r2SCAN+D4 run on Rb2HgO2 (I4/mmm), (110) surface, 11.6 Å film finished: IP = 3.94 eV
DFT-LDA run on hexagonal LaPt₂Zn₃ (P6/mmm), silver substituting for zinc, 1 in 18 finished: density of states within about 0.4 eV of the Fermi energy = 0.477 states/eV per atom
r2SCAN meta-GGA run on Hf4InC2As (P-6m2), (11-20) surface, 6.7 Å film finished: avg. NN distance rNN = 2.336 Å, z_max − z_min of the slab's atomic positions = 5.746 Å, minimum interatomic distance = 2.140 Å
GGA-PBEsol run on TaSi2 (P3112), Mo substituting for Si, 1 in 18 finished: density of states within about 0.4 eV of the Fermi energy = 0.359 states/eV per atom
HSE06 hybrid DFT run on tetragonal LaVNiP₂ (I4̄m2), (100) surface, 3.8 Å film finished: electron affinity (EA) = 3.23 eV
r2SCAN meta-GGA run on Cs2N3Br (P4/mbm), (100) surface, 12.5 Å film finished: surface energy γ = 0.18 J m-2
r2SCAN meta-GGA run on tetragonal LaRh₂P₂ (P4/nmm), (100) surface, 12.5 Å film finished: avg. NN distance rNN = 2.467 Å, z_max − z_min of the slab's atomic positions = 11.10 Å, minimum interatomic distance = 2.274 Å
HSE06+D3(BJ) run on monoclinic P₂Se (P2₁/m), sulfur substituting for selenium, 1 in 8 finished: energy of substitution = -0.28 eV
vdW-DF2 run on monoclinic ordered WTe₀.₇₅S₁.₂₅ (Pm) (remark: doubtful: it includes the strain energy of another functional's geometry) finished: mixing energy relative to WTe₂ and WS₂ in the Pmn21 structure = -11.55 meV per atom
r2SCAN meta-GGA run on BaY3Ru (Pmma), (001) surface, 19.9 Å film finished: density of states within about 0.2 eV of the Fermi energy = 1.010 states/eV per atom
PET-MAD-S 1.6 (machine-learned potential) run on orthorhombic AgSbS₂ (Pnma) finished: incompressibility = 34 GPa
TM run on tetragonal La₃Ga₄Cl (I4/mcm), indium substituting for gallium, 1 in 16 finished: density of states within about 0.4 eV of the Fermi energy = 0.398 states/eV per atom
DFT-LDA run on orthorhombic K₂PdS₂ (Cmc2₁), (010) surface, 5.7 Å film finished: IP = 2.92 eV
HSE06 hybrid DFT run on triclinic Hf₂PdS₆ (P1̄) finished: computed electronic band gap = 1.41 eV
PET-OMat-S (machine-learned potential) run on cubic ordered FeGa₀.₅Al₀.₅ (Pm3̄m), neutral vacant aluminum site (site 2 of 2), 32-atom cell, from the pure elements finished: ΔEf = 1.98 eV
AM05 run on BeO (P42/mnm), P substituting for O, 1 in 16 finished: computed widest DOS gap near the Fermi level EF = 3.750 eV, computed HOMO-LUMO energy gap ΔEHL = 0.467 eV [experiment: undoped BeO (wurtzite, P63mc): band gap 10.5 eV (approximate value)]
HSE06 hybrid DFT run on tetragonal Ti₃IrRh₂ (P4/mmm), (110) surface, 8.2 Å film (remark: doubtful: it includes the strain energy of another functional's geometry) finished: surface energy γ = 2.10 J m-2
GGA-PBEsol run on CmCl3 (P63/m), (0001) surface, 8.2 Å film finished: magnetic moment per atom = 1.75 μ_B/atom
GGA-PBEsol run on tetragonal BaAuZn₂Ge (I4mm) finished: density of states within about 0.4 eV of the Fermi energy = 0.383 states/eV per atom
r2SCAN meta-GGA run on Sr2Bi2O2Se3 (C2/m), (010) surface, 4.1 Å film finished: electron affinity (EA) = 2.69 eV
DFT-LDA run on monoclinic SrYAuSe₃ (P2₁/m) finished: computed electronic band gap = 0.31 eV
r2SCAN meta-GGA run on tetragonal YMnAu₄ (P4/mmm), (110) surface, 7.5 Å film finished: surface energy γ = 0.92 J m-2
OFR2 run on Na2Li2PtO4 (Cm) (remark: doubtful: it includes the strain energy of another functional's geometry) finished: mixing energy relative to Li₄PtO₄ and Na₄PtO₄ in the I4/m structure = 47.15 meV per atom
GGA-PBEsol run on ScZr8, (001) film, about 9 Å thick finished: density of states within about 0.2 eV of the Fermi energy = 1.931 states/eV per atom